According to DFT (r2SCAN), a (100)-oriented surface of MgAl4O7 (C2/c) (outermost layer O, subsurface Al, from the bulk band edges) has an EA of 2.81 eV.

At the hybrid DFT (HSE06) level, a vanadium-for-Hf substitution in BaHfN2 (P4/nmm) shows a trap level E_t − E_v (1+/0) of 1.05 eV and a trap depth E_c − E_t (1+/0) of 1.24 eV.

At the hybrid DFT (HSE06) level, the Hf-H pair (Hf_Ge–H_i) in hexagonal GeO2 (remark: shallow levels aren't counted) shows a highest stable charge state of 1 e.

According to hybrid DFT (HSE06), a (10-11)-oriented surface of ilmenite-type CuVO3 (R-3) (outermost layer O, subsurface Cu, from the bulk band edges) has a VBM depth below vacuum of 6.08 eV.

At the r2SCAN+U level, a random alloy of Ta2V0.5Cr0.5O6 (P42/mnm) shows a mean nearest-neighbor V–O bond distance of 2.13 angstrom and a mean nearest-neighbor Cr–O bond distance of 2.13 angstrom.

At the DFT (r2SCAN) level, a (011)-oriented surface of Ca3Al2Si2 (Immm) (outermost layer half a layer of Ca, subsurface Ca and Si) shows a workfunction of 2.88 eV.

At the DFT (r2SCAN) level, a (0001)-oriented surface of α-Al2O3 (outermost layer Al, subsurface 3 O) shows an out-of-plane displacement of outer aluminum atoms (positive away from the slab centre) of -0.70 angstrom.

According to DFT (r2SCAN), a (103)-oriented surface of Zr2Zn (I4/mmm) (outermost layer Zr2Zn, subsurface Zr2Zn) has an out-of-plane displacement of outer zirconium atoms (positive away from the slab centre) of -0.11 angstrom and an out-of-plane displacement of outer zinc atoms (positive away from the slab centre) of 0.04 angstrom.

According to hybrid DFT (HSE06), the S vacancy (V_S) in Rb2AgNbS4 (Fddd) (remark: further charges may be stable) has a trap level E_t − E_v (1+/0) of 1.17 eV and a trap depth E_c − E_t (1+/0) of 1.97 eV.

According to r2SCAN+rVV10, a (010)-oriented surface of C18H14CuN8 (P-1) (outermost layer N, subsurface C (out of CH), N, H, H, C, C, H (out of CH), C, C, CNH, H, C and C) has an E − E_VBM of occupied surface states of 0.39 eV and an average surface stress (f_xx + f_yy)/2 (positive in tension) of 0.0 N/m.

At the r2SCAN+rVV10 with HSE06 band edges level, Sb on Sn's site in Ag2BeSnSe4 (I-4) shows a trap level E_t − E_v (1+/0) of 0.82 eV, a trap depth E_c − E_t (1+/0) of 0.61 eV, a trap level E_t − E_v (0/1−) of 1.26 eV and a trap depth E_c − E_t (0/1−) of 0.18 eV.

At the DFT (r2SCAN) level, a (001)-oriented surface of ScZr2Ni4Si4 (Immm) (outermost layer Zr, subsurface 2 Ni) shows a workfunction of 3.28 eV.